DFT results

In substituting for Ag in Ba3Pd7Ag2 [C2/m] (1 in 6) was studied in r2SCAN+SOC, where its electronic density of states near the Fermi level (within about 0.4 eV) equals 0.290 states/eV per atom.